First-principles data

Compound & Space group & System & Theory & Result \\
\hline
MgHgSeS & P3m1 & - & Boltzmann equation in r²SCAN+rVV10 & fraction of the phonon thermal conductivity carried by interband tunneling at room temperature (r2SCAN BTE) 3.63 %; lattice thermal conductivity anisotropy ratio κ_max/κ_min at room temperature (BTE, r2SCAN) 1.75; minimum principal component of κ_ph(300 K) from the BTE at the r²SCAN level 1.36 W m-1 K-1; average phonon linewidth-to-frequency ratio at room temperature from the Boltzmann transport equation with r2SCAN 4.91 %; direction-averaged lattice thermal conductivity κ_L at room temperature from dispersion-corrected r2SCAN 2.04 W m-1 K-1 \\
hexagonal Li₂O₂ & - & - & AMSET without the carriers' screening of phonons (r²SCAN's bands fitted to HSE06's, with spin-orbit coupling) & Fröhlich scattering fraction for electrons in the impurity-free crystal at room temperature 91 %; AMSET peak σS² along the most favourable axis divided by σS² along the least favourable axis at equal n-type doping and 300 K 5.5; n-type PF_max at room temperature (AMSET, best axis) 4.5 μW/(cm K²); electrical conductivity σ calculated with AMSET for 10¹⁹ cm⁻³ electron doping at room temperature 23 S/cm; electron mobility at n = 10¹⁹ cm⁻³ and 300 K (AMSET) 14 cm²/Vs \\
Bi₂Sn₂Te₅ (0001) surface & P3̄m1 & - & r2SCAN & valence band maximum below the vacuum level 5.08 eV \\
Hf₃Ni₃Sb₄ & I4̄3d & - & perturbation theory (r²SCAN) & clamped-ion permittivity ε_∞ used for AMSET transport calculations 28.1 \\
Ca₂Si₅N₈ & Cc & - & r2SCAN & ε(0) 10.8 \\
LiSn₂Se₃ & Immm & - & r²SCAN+rVV10 & volume per atom 23.7 Å³/atom \\
KSn₄Se₈ & R3̄m & - & r²SCAN+rVV10 & direction-averaged CLTE at room temperature (full QHA with r2SCAN) 21.2 ×10⁻⁶ K⁻¹; r²SCAN fraction of the positive part of CTE(300 K) compensated by modes with γ_i < 0 3 %; Young's modulus × (r2SCAN+vdW average linear CTE at room temperature)² 10.4 J/(m³ K²) \\
Ni₂FeTi₃(PO₄)₆ & R3 & - & r²SCAN+U & heat of formation -2.53 eV/atom \\
CdCN₂ & R3̄m & - & r2SCAN & D_calc 4.79 g/cm^3; formation energy with respect to competing phases -13 meV per atom; crystal binding energy relative to isolated atoms 4.59 eV/atom \\
cubic perovskite SrVO₃ & - & - & PBEsol, harmonic & lowest non-acoustic phonon frequency at Γ using the PBEsol functional (negative values denote imaginary modes) 161 cm-1; highest zone-centre vibrational frequency in PBEsol neglecting LO–TO splitting 572 cm-1; min ω_ph(q) over cell-doubling q (PBEsol, < 0 if imaginary) 114 cm-1; largest imaginary phonon frequency from PBEsol (shown as negative, 0 if none) 0 cm-1; PBEsol highest phonon frequency ω_max 760 cm-1; average phonon wavenumber in GGA-PBEsol 339 cm-1 \\
CdIn5O8 & F-43m & (100) surface & r2SCAN & electron work function 4.00 eV \\
FeSi-type PdGa & - & - & revTPSS & D_calc 10.09 g/cm^3; DOS(E_F) 0.27 per eV per atom \\
Ho3RuC4 & C2/m & - & r2SCAN & volume per atom 13.6 Å³/atom \\
YCBr & C2/m & - & rev-vdW-DF2 & D_calc 4.69 g/cm^3; formation energy with respect to competing phases -9 meV per atom; DOS(E_F) 0.27 per eV per atom \\
Ca2SiB2O7 & P-421m & - & r²SCANh & magnetic moment per atom 0.00 μ_B/atom \\
CaPdGe₂ & Cmcm & - & r2SCAN & volume per atom 20.2 Å³/atom \\